DFT results

Calculations on the (10-11) face of VSn (space group P6/mmm) (film thickness 7.6 Å) with DFT-r2SCAN yield a mean nearest-neighbour (NN) spacing of 2.592 Å, a slab thickness between the outermost nuclei of 7.031 Å and a minimum nearest-neighbour distance of 2.391 Å.